[HSE06] GaAlAs2 (P-3m1, No. 164): calculated band gap E_g = 0.00 eV
[CAM-B3LYP] β-Na2ThF6: calculated largest gap near E_F = 12.42 eV, calculated energy separation between the highest filled and lowest empty states = 12.42 eV